Relaxed structures from a DFT study of a Si dangling bond (backed by three O) near the interface of SiO2 on Si(110)

They can include metastable forms and reference structures, such as a clean host or a free molecule. Learned potentials proposed many of the starting structures, and made any amorphous part.

A reaction's end (FH7O73Si152), relaxed in HSE06:
233
Lattice="10.8886 0 0 0 11.5491 0 -0.1241 0.8352 31.0585" pbc="T T T"
Si 1.518 0.297 0.644
Si 1.537 4.081 0.556
Si 7.945 2.152 0.65
Si 2.894 6.022 0.716
Si 7.967 6.075 0.664
Si 1.483 7.882 0.711
Si 2.752 9.859 0.746
Si 6.649 0.199 0.836
Si 2.92 2.184 0.789
Si 8.086 9.907 0.827
Si 6.689 4.122 0.875
Si 6.69 8.024 0.879
Si 0.039 4.105 2.448
Si 0.022 0.284 2.512
Si 9.518 2.188 2.454
Si 9.533 6.031 2.466
Si 0.007 7.949 2.564
Si 9.552 9.896 2.644
Si 4.095 6.023 2.728
Si 4.015 9.876 2.726
Si 5.371 0.237 2.772
Si 4.074 2.193 2.803
Si 5.421 4.104 2.807
Si 5.395 7.982 2.799
Si 1.305 0.272 4.518
Si 8.201 2.185 4.465
Si 1.3 4.116 4.481
Si 8.203 6.033 4.469
Si 1.311 7.955 4.541
Si 6.835 0.261 4.587
Si 2.649 2.195 4.624
Si 6.856 4.109 4.616
Si 2.664 6.033 4.571
Si 6.844 7.96 4.615
Si 2.646 9.889 4.599
Si 8.194 9.889 4.574
Si 9.513 2.187 6.427
Si 10.861 4.117 6.429
Si 9.51 6.042 6.433
Si -0.023 0.266 6.462
Si 5.434 0.269 6.48
Si 4.069 2.195 6.496
Si 5.442 4.115 6.495
Si 4.069 6.034 6.468
Si -0.023 7.96 6.477
Si 5.434 7.961 6.499
Si 4.067 9.89 6.48
Si 9.52 9.889 6.501
Si 1.355 0.267 8.378
Si 6.782 0.268 8.401
Si 2.709 2.195 8.405
Si 8.142 2.192 8.352
Si 1.347 4.118 8.353
Si 6.786 4.117 8.412
Si 2.713 6.04 8.388
Si 8.139 6.045 8.358
Si 1.356 7.964 8.389
Si 6.778 7.966 8.424
Si 2.715 9.89 8.408
Si 8.138 9.89 8.402
Si 4.062 2.195 10.324
Si 9.511 2.192 10.269
Si -0.024 4.123 10.27
Si 5.422 4.12 10.325
Si 4.066 6.045 10.313
Si 9.508 6.05 10.271
Si -0.011 7.968 10.31
Si 4.065 9.892 10.339
Si 9.515 9.889 10.306
Si -0.018 11.815 10.294
Si 5.421 11.818 10.318
Si 5.425 7.97 10.35
Si 2.679 2.195 12.222
Si 8.145 2.192 12.188
Si 1.333 4.13 12.195
Si 6.794 4.124 12.23
Si 2.7 6.05 12.223
Si 8.15 6.053 12.195
Si 1.34 7.973 12.247
Si 8.162 9.892 12.227
Si 1.333 11.811 12.225
Si 6.795 11.807 12.221
Si 6.791 7.98 12.273
Si 2.701 9.896 12.262
Si 4.073 2.181 14.107
Si 9.525 2.19 14.085
Si -0.026 4.124 14.111
Si 5.411 4.112 14.134
Si 4.085 6.069 14.126
Si 9.503 6.061 14.11
Si -0.023 11.813 14.149
Si 5.419 11.819 14.128
Si -0.017 7.974 14.179
Si 5.418 7.993 14.203
Si 4.04 9.901 14.21
Si 9.501 9.886 14.159
Si 1.466 4.107 15.933
Si 2.774 2.164 16.044
Si 8.206 2.198 16.009
Si 6.788 4.093 16.029
Si 2.719 6.067 16.021
Si 8.066 6.056 15.966
Si 8.072 9.901 16.034
Si 6.783 11.852 16.032
Si 1.302 7.967 16.143
Si 1.329 11.85 16.081
Si 6.696 7.987 16.191
Si 2.668 9.898 16.158
Si 0.166 4.196 17.82
Si 9.497 5.941 17.779
Si 9.633 2.333 17.902
Si 9.42 9.968 17.926
Si 4.127 2.182 17.981
Si 5.464 4.105 17.98
Si 4.033 5.973 17.961
Si 10.674 7.964 17.982
Si -0.049 11.827 18.005
Si 5.457 11.795 17.972
Si 3.981 9.983 18.145
Si 5.267 7.941 18.165
O 8.615 2.771 19.126
O 8.594 5.516 19.099
H 3.226 2.193 19.17
O 0.977 4.342 19.26
O 3.109 5.887 19.316
O 8.549 10.11 19.323
O 6.434 11.708 19.292
O 6.381 4.122 19.356
O 0.849 11.617 19.366
O 3.122 10.318 19.524
O 6.053 7.686 19.608
Si 7.961 4.144 19.686
Si 1.886 5.314 20.186
Si 7.446 10.866 20.22
Si 0.283 7.925 20.266
Si 1.752 10.677 20.328
O 1.046 6.57 20.75
O 1.061 9.273 20.714
H 9.857 7.941 20.928
Si 6.093 8.226 21.127
O 6.686 9.726 21.073
O 8.269 4.148 21.247
O 8.102 11.929 21.245
O 2.43 4.471 21.44
O 1.907 11.481 21.709
O 4.616 8.309 21.796
O 6.938 7.248 22.121
O 4.889 3.978 22.324
O 3.066 2.08 22.416
Si 3.298 3.673 22.51
Si 7.7 0.855 22.736
O 6.583 2.021 22.725
Si 8.675 4.638 22.709
O 9.133 6.194 22.782
Si 1.997 0.979 22.932
O 0.64 1.76 23.337
Si 6.042 3.413 23.312
O 9.908 3.782 23.265
Si 8.066 7.3 23.303
Si 4.44 8.404 23.404
O 8.99 1.338 23.544
O 8.401 8.879 23.483
O 7.061 11.168 23.497
O 7.295 4.401 23.557
O 3.196 9.334 23.78
Si 10.169 2.342 23.951
O 2.9 4.083 24.037
O 4.115 6.92 23.988
O 5.813 8.97 24.057
Si 7.221 9.759 24.208
O 2.457 11.771 24.274
H 0.403 9.034 24.71
O 0.756 9.922 24.718
O 5.279 3.187 24.762
Si 2.335 10.251 24.799
O 7.838 6.848 24.863
H 5.136 1.464 25.024
F 4.994 12.091 25.038
Si 3.86 3.815 25.315
Si 3.626 6.716 25.519
O 10.118 2.553 25.564
O 2.017 6.918 25.637
O 7.584 10.001 25.757
O 10.309 7.153 25.948
O 4.062 5.243 26.039
O 9.076 4.891 26.149
Si 8.822 6.486 26.1
O 3.233 2.717 26.298
O 2.9 10.044 26.311
O 4.365 7.85 26.378
H 6.804 0.743 26.588
Si 0.835 7.015 26.733
Si 9.476 3.447 26.752
Si 6.801 10.87 26.89
Si 4.084 9.274 27.098
O 5.351 10.232 27.084
O 8.148 2.809 27.435
O 8.143 7.044 27.451
O 1.391 1.288 27.609
Si 2.658 2.275 27.735
O 0.9 5.743 27.693
O 1.086 8.279 27.689
O 10.499 3.579 28.001
O 7.537 10.695 28.321
O 9.896 11.954 28.394
O 2.191 3.615 28.515
O 3.782 1.499 28.601
Si 0.812 4.449 28.626
O 9.774 9.356 28.555
O 7.402 4.958 28.736
O 3.842 8.854 28.65
Si 7.475 3.364 28.802
Si 7.425 6.555 28.806
Si 0.574 12.083 28.779
O 5.953 2.855 28.886
O 5.912 7.126 28.886
Si 0.452 9.142 28.878
O 1.178 10.588 28.944
Si 8.995 10.715 28.944
Si 4.823 2.057 29.702
Si 4.76 7.971 29.654
O 8.323 2.921 30.12
O 8.295 6.984 30.116
O 0.702 1.292 30.205
O 0.581 4.849 30.174
O 0.584 8.464 30.331
O 3.777 6.968 30.463
O 8.918 10.817 30.55
O 5.545 0.891 30.554
O 4.005 3.011 30.717
O 5.511 8.97 30.673
H 3.571 10.7 30.665
H 5.602 5.01 30.806

A reaction's end (FH7O73Si152), relaxed in HSE06:
233
Lattice="10.8886 0 0 0 11.5491 0 -0.1241 0.8352 31.0585" pbc="T T T"
Si 1.526 4.096 0.551
Si 1.522 0.322 0.668
Si 7.929 2.17 0.663
Si 2.864 6.048 0.703
Si 7.954 6.094 0.655
Si 1.441 7.904 0.691
Si 2.731 9.87 0.746
Si 2.919 2.208 0.804
Si 8.043 9.931 0.835
Si 6.62 0.226 0.862
Si 6.675 4.142 0.875
Si 6.668 8.037 0.878
Si 0.027 4.12 2.445
Si 0.01 0.3 2.52
Si 9.505 2.204 2.461
Si 9.517 6.045 2.462
Si -0.008 7.961 2.563
Si 9.54 9.91 2.631
Si 4.066 6.043 2.721
Si 3.996 9.888 2.727
Si 5.343 0.257 2.791
Si 4.063 2.219 2.819
Si 5.406 4.131 2.808
Si 5.375 7.994 2.798
Si 1.293 0.284 4.525
Si 8.185 2.199 4.468
Si 1.283 4.13 4.483
Si 8.192 6.046 4.469
Si 1.296 7.967 4.542
Si 6.822 0.273 4.592
Si 2.632 2.211 4.632
Si 6.841 4.126 4.617
Si 2.648 6.046 4.572
Si 6.831 7.971 4.61
Si 2.632 9.9 4.602
Si 8.182 9.901 4.567
Si 9.5 2.197 6.43
Si 10.847 4.127 6.432
Si 9.498 6.052 6.435
Si 5.423 0.277 6.487
Si 10.853 0.276 6.466
Si 4.058 2.205 6.5
Si 5.431 4.125 6.498
Si 4.058 6.044 6.467
Si 5.424 7.97 6.497
Si 10.854 7.97 6.479
Si 4.057 9.899 6.481
Si 9.507 9.898 6.498
Si 1.346 0.273 8.381
Si 6.773 0.274 8.406
Si 2.701 2.201 8.41
Si 8.133 2.199 8.356
Si 1.338 4.124 8.355
Si 6.777 4.124 8.414
Si 2.704 6.046 8.389
Si 8.13 6.051 8.36
Si 1.347 7.97 8.39
Si 6.77 7.973 8.423
Si 2.707 9.896 8.41
Si 8.13 9.896 8.403
Si 4.056 2.197 10.328
Si 9.504 2.195 10.271
Si -0.029 4.126 10.273
Si 5.416 4.123 10.329
Si 4.059 6.048 10.313
Si 9.502 6.052 10.273
Si -0.017 7.971 10.312
Si 5.418 7.973 10.349
Si 4.058 9.895 10.341
Si 9.509 9.892 10.307
Si -0.024 11.818 10.298
Si 5.415 11.82 10.324
Si 2.676 2.195 12.228
Si 8.141 2.192 12.191
Si 1.33 4.129 12.198
Si 6.789 4.123 12.233
Si 2.696 6.05 12.224
Si 8.146 6.052 12.196
Si 1.336 7.974 12.25
Si 8.158 9.892 12.23
Si 1.33 11.811 12.229
Si 6.79 11.807 12.227
Si 6.787 7.98 12.269
Si 2.697 9.896 12.266
Si 4.071 2.178 14.113
Si 9.523 2.187 14.087
Si -0.027 4.12 14.117
Si 5.409 4.109 14.14
Si 4.083 6.065 14.125
Si 9.502 6.056 14.11
Si 5.418 11.817 14.137
Si -0.02 7.972 14.182
Si 5.417 7.99 14.197
Si 4.038 9.899 14.213
Si 9.499 9.885 14.163
Si -0.023 11.81 14.154
Si 1.464 4.1 15.94
Si 8.21 2.193 16.012
Si 6.789 4.088 16.035
Si 8.07 6.048 15.968
Si 2.716 6.062 16.02
Si 8.076 9.9 16.042
Si 6.783 11.848 16.044
Si 2.774 2.158 16.052
Si 1.3 7.962 16.146
Si 1.329 11.842 16.088
Si 6.703 7.983 16.177
Si 2.669 9.891 16.163
Si 0.175 4.189 17.835
Si 9.5 5.931 17.783
Si 9.639 2.325 17.906
Si 9.417 9.962 17.942
Si 4.126 2.174 17.99
Si 5.464 4.098 17.988
Si 4.036 5.969 17.955
Si 10.672 7.957 17.987
Si -0.044 11.817 18.017
Si 5.456 11.786 17.986
Si 5.283 7.929 18.143
Si 3.986 9.967 18.149
O 8.602 2.754 19.116
O 8.591 5.502 19.096
H 3.224 2.188 19.178
O 0.995 4.333 19.272
O 3.108 5.904 19.308
O 8.546 10.107 19.338
O 6.423 11.691 19.313
O 6.379 4.117 19.365
O 0.859 11.604 19.376
O 3.125 10.287 19.531
O 6.106 7.661 19.563
Si 7.962 4.13 19.686
Si 1.904 5.313 20.193
Si 7.432 10.844 20.241
Si 0.285 7.911 20.268
Si 1.759 10.658 20.336
O 1.057 9.26 20.726
O 1.05 6.56 20.759
H 9.856 7.924 20.928
Si 6.139 8.163 21.092
O 6.673 9.687 21.075
O 8.298 4.125 21.238
O 8.07 11.89 21.29
O 2.478 4.489 21.444
O 1.925 11.452 21.722
O 4.662 8.169 21.768
O 7.024 7.195 22.06
O 4.927 3.945 22.34
O 3.056 2.082 22.369
Si 3.333 3.666 22.512
Si 8.721 4.585 22.704
Si 7.682 0.818 22.787
O 6.578 1.986 22.793
O 9.198 6.138 22.797
Si 2.043 0.96 22.935
O 9.954 3.704 23.226
Si 8.121 7.254 23.269
O 0.672 1.665 23.421
Si 6.064 3.397 23.37
Si 4.488 8.301 23.371
O 8.453 8.844 23.437
O 7.025 11.122 23.542
O 9.003 1.279 23.56
O 7.35 4.364 23.557
O 3.3 9.306 23.724
Si 10.185 2.284 23.966
O 2.919 4.042 24.04
O 4.1 6.853 23.996
O 5.872 8.852 24.011
Si 7.253 9.68 24.173
O 2.629 11.753 24.245
H 0.598 8.973 24.314
O 0.858 9.863 24.546
Si 2.424 10.222 24.721
O 5.329 3.287 24.814
O 7.843 6.84 24.831
Si 3.879 3.79 25.33
Si 3.593 6.689 25.528
O 10.108 2.555 25.569
O 1.995 6.976 25.634
H 10.173 11.023 25.636
O 7.585 9.89 25.739
O 10.285 7.146 25.945
H 9.905 11.607 26.007
O 9.051 4.886 26.14
O 3.971 5.223 26.086
Si 8.803 6.479 26.088
F 6.628 0.72 26.206
O 3.246 2.674 26.292
O 2.9 10.011 26.261
O 4.369 7.821 26.366
Si 0.808 7.055 26.731
Si 9.47 3.453 26.754
Si 6.781 10.817 26.784
O 5.33 10.224 27.013
Si 4.072 9.245 27.069
O 8.114 7.044 27.434
O 8.161 2.812 27.461
O 1.386 1.313 27.624
Si 2.665 2.288 27.735
O 0.919 5.792 27.703
O 1.014 8.33 27.686
O 10.514 3.616 27.981
O 7.522 10.903 28.198
O 9.884 12.058 28.445
O 2.206 3.645 28.494
O 9.704 9.449 28.529
O 3.77 1.507 28.624
Si 0.828 4.479 28.611
O 3.843 8.867 28.628
O 7.394 4.964 28.746
Si 7.472 3.368 28.813
Si 7.411 6.559 28.799
Si 0.568 12.134 28.805
O 5.95 2.862 28.905
O 5.898 7.134 28.88
Si 0.376 9.194 28.871
Si 8.945 10.824 28.913
O 1.132 10.623 28.954
Si 4.748 7.982 29.646
Si 4.814 2.071 29.717
O 8.316 2.933 30.138
O 8.279 7.006 30.105
O 0.716 1.337 30.228
O 0.586 4.859 30.164
O 0.498 8.514 30.328
O 3.756 6.992 30.455
O 8.796 10.871 30.509
O 5.525 0.903 30.577
O 3.999 3.032 30.729
O 5.503 8.986 30.658
H 3.549 10.712 30.663
H 5.586 5.027 30.808
